With HSE06, we obtain for an O vacancy holding one H (charge 0; as H on metal; the missing O was bonded to 2 In and 1 Ga; nearest metals Ga at 1.7 Å, In at 2.7 Å, Zn at 3.3 Å, Ga at 3.3 Å and In at 3.4 Å) in underdense amorphous InGaZnO₄ of density 4.75 g/cm³ (remark: not checked against measurements; a learned potential made the glass) an energy relative to the mean of the two neighbouring charge states (positive if this form is never stable) of -0.17 eV. With HSE06, we obtain for an O vacancy (charge +1; the missing O was bonded to 4 In; nearest metals In at 1.9 Å, In at 2.2 Å, In at 2.7 Å, In at 2.7 Å and Zn at 3.1 Å) in a-InZnO (In:Zn = 1:1) (remark: not checked against measurements; a learned potential made the glass; it may ionize in a larger cell) an energy relative to the mean of the two neighbouring charge states (positive if this form is never stable) of 0.26 eV.